Simulation summary

crystal, symmetry, system, method, remark, result
cubic Co5O8, "F-43m, #216", "zinc dopant on a cobalt site (4-fold site), 1 out of 10", DFT (PBEsol), -, net μ_spin per cell 6.986 μ_B; highest spin magnetic moment among all atomic sites 2.527 μ_B
WMoO6, -, "Nb substituting for W in a sheet, 1 in 4", DFT (PBE), doubtful, net μ_spin per cell 0.334 μ_B; highest spin magnetic moment among all atomic sites 0.031 μ_B
trigonal ZrSiC2, "P3m1, #156", "niobium dopant on a zirconium site (site 1 of 3), Nb doping level: 8.33%", WC, doubtful, net μ_spin per cell 0.208 μ_B; highest spin magnetic moment among all atomic sites 0.035 μ_B
Ba2ZrPbO6, Fm-3m, "La substituting for Ba, 1 in 8", DFT (PBEsol), "doubtful: the moment doesn't fit the electron count, so bands are partly filled on this k-mesh", net μ_spin per cell 0.591 μ_B; highest spin magnetic moment among all atomic sites 0.047 μ_B
orthorhombic TiZrPb2O6, "Amm2, #38", "nitrogen dopant on an oxygen site (next to 2 Zr), N doping level: 8.33%", DFT (PBEsol), -, net μ_spin per cell 0.969 μ_B; highest spin magnetic moment among all atomic sites 0.533 μ_B
trigonal Zn4Mg2S3Se3, "P3m1, #156", "gallium dopant on a zinc site (site 2 of 4), 1 out of 12", mBJ, -, net μ_spin per cell 1 μ_B; highest spin magnetic moment among all atomic sites 0.345 μ_B
B2NP, R3m, "neutral P vacancy, 52-atom cell", DFT (PBEsol), doubtful, net μ_spin per cell 0.999 μ_B
orthorhombic Sc2YN3, "Cmcm, #63", "carbon dopant on a nitrogen site (next to 4 Sc and 2 Y), C doping level: 4.17%", DFT (r2SCAN), doubtful, net μ_spin per cell 0.222 μ_B; highest spin magnetic moment among all atomic sites 0.070 μ_B